First-principles data

N adatom on Cl-terminated Si(111) (one Cl per top-layer Si atom), coverage of 0.87 nm⁻² | r²SCAN+rVV10 (remark: a bond of the surface opens) | vacuum level shift on adsorption -0.07 eV | magnitude of the adsorbate's Hirshfeld spin moment 0.05 μB